First-principles data

With DFT-r2SCAN, we obtain for tantalum(IV) carbide (TaC) (Cmcm) (keeping the TaB lattice) a mean distance to the nearest neighbour of 2.069 Å and a mean distance from the C site to its 2 nearest neighbours of 2.174 Å.
Calculations on Mg<sub>2</sub>Zn<sub>4</sub>SeTe<sub>5</sub> (P3m1) (keeping the Cd<sub>2</sub>Zn<sub>4</sub>SeTe<sub>5</sub> lattice) with DFT-PBEsol yield a mean distance to the nearest neighbour of 2.619 Å and a mean distance from the Mg site to its 4 nearest neighbours of 2.743 Å.
Calculations on PtPd3P (C2/m) (+2% biaxial strain in the (001) plane) with DFT-r2SCAN (remark: doubtful) yield a mean distance to the nearest neighbour of 2.396 Å, a shortest distance from Pt to its first shell of neighbours of 2.392 Å and a longest distance from Pt to its first shell of neighbours of 2.416 Å.
With DFT-PBEsol, we obtain for ScHf<sub>2</sub>Fe<sub>9</sub> (R-3m) ((0001)-plane biaxial strain: +4.5%, cell clamped out of plane) a mean distance to the nearest neighbour of 2.529 Å, a shortest distance from Hf to its first shell of neighbours of 2.846 Å and a longest distance from Hf to its first shell of neighbours of 3.322 Å.
Calculations on PdPt3In4 (Im-3m) (+1.5% uniaxial strain along [110], other dimensions held) with DFT-r2SCAN yield a mean distance to the nearest neighbour of 2.839 Å, a shortest distance from In to its first shell of neighbours of 2.839 Å and a longest distance from In to its first shell of neighbours of 2.868 Å.
Calculations on La3NbO7 (Cmcm) (+3.6% shear strain between [001] and [100]) with DFT-HSE06 yield a mean distance to the nearest neighbour of 2.148 Å, a shortest distance from O to its first shell of neighbours of 1.978 Å and a longest distance from O to its first shell of neighbours of 2.455 Å.
Calculations on Ti<sub>4</sub>Ru<sub>6</sub>Bi<sub>2</sub>SbAs (Cm) ((001)-plane biaxial strain: -3%, cell clamped out of plane) with DFT-r2SCAN yield a mean distance to the nearest neighbour of 2.515 Å, a shortest distance from Sb to its first shell of neighbours of 2.528 Å and a longest distance from Sb to its first shell of neighbours of 3.079 Å.
With DFT-r2SCAN, we obtain for LaAu<sub>4</sub>Al<sub>3</sub> (P4/mmm) (keeping the LaAu<sub>4</sub>Ga<sub>3</sub> lattice) a mean distance to the nearest neighbour of 2.682 Å and a mean distance from the Al site to its first shell of neighbours of 2.617 Å.
With DFT-HSE06, we obtain for alpha-germanium(II) telluride (R3m) (+1.5% shear deformation between [1-100] and [11-20]) a mean distance to the nearest neighbour of 2.806 Å, a shortest distance from Ge to its first shell of neighbours of 2.806 Å and a longest distance from Ge to its first shell of neighbours of 3.268 Å.
Calculations on HgInGa<sub>4</sub>Se<sub>8</sub> (P-42m) ((001)-plane biaxial strain: +1%, cell clamped out of plane) with DFT-r2SCAN yield a mean distance to the nearest neighbour of 2.498 Å, a shortest distance from Se to its first shell of neighbours of 2.455 Å and a longest distance from Se to its first shell of neighbours of 2.689 Å.
Calculations on Si<sub>2</sub>H<sub>2</sub>Cl<sub>4</sub> (P2<sub>1</sub>/c) (keeping the Ge<sub>2</sub>H<sub>2</sub>Cl<sub>4</sub> lattice) with r2SCAN+rVV10 yield a mean distance to the nearest neighbour of 1.763 Å and a mean distance from the Si site to its first shell of neighbours of 1.474 Å.
With DFT-r2SCAN, we obtain for BaAgAsO<sub>4</sub> (P-42c) (keeping the BaAgPO<sub>4</sub> lattice) a mean distance to the nearest neighbour of 1.901 Å and a mean distance from the As site to its 4 nearest neighbours of 1.696 Å.
With r2SCAN+D3(BJ), we obtain for NbW<sub>3</sub>S<sub>3</sub>Se<sub>5</sub> (P3m1) ((0001)-plane biaxial strain: +2%, cell clamped out of plane) a mean distance to the nearest neighbour of 2.510 Å, a shortest distance from Se to its first shell of neighbours of 2.541 Å and a longest distance from Se to its first shell of neighbours of 2.553 Å.
Calculations on TaNb<sub>3</sub>Pt<sub>2</sub>Si<sub>4</sub> (Cm) (keeping the TaNb<sub>3</sub>Ni<sub>2</sub>Si<sub>4</sub> lattice) with DFT-r2SCAN yield a mean distance to the nearest neighbour of 2.392 Å and a mean distance from the Pt site to its 4 nearest neighbours of 2.298 Å.
With DFT-r2SCAN, we obtain for BaAg<sub>2</sub>PbSSe<sub>3</sub> (Cm) (keeping the BaAg<sub>2</sub>GeSSe<sub>3</sub> lattice) a mean distance to the nearest neighbour of 2.637 Å and a mean distance from the Pb site to its 4 nearest neighbours of 2.839 Å.
With DFT-PBEsol, we obtain for UCo<sub>3</sub> (R-3m) ((0001)-plane biaxial strain: +4.5%, cell clamped out of plane) (remark: doubtful) a mean distance to the nearest neighbour of 2.522 Å, a shortest distance from U to its first shell of neighbours of 2.791 Å and a longest distance from U to its first shell of neighbours of 3.288 Å.